First-principles data

Calculations on the Bi_{Hf} defect in BaB2HfO6 in R-3, rhombohedral (1 in 4) with r2SCAN yield a lattice constant a of 5.165 angstrom, a c of 17.28 angstrom, an average bond length at the dopant site (6 nearest neighbors) of 2.219 angstrom and a relative variation of the volume per atom of 2.870 %.
Calculations on orthorhombic perovskite calcium ruthenium trioxide(001) surface (5.3 Å film) with r2SCAN yield a mean density of states in a window of roughly ±0.2 eV centred on EF of 0.262 states/eV per atom and a near-EF spin polarization of -99.98 %.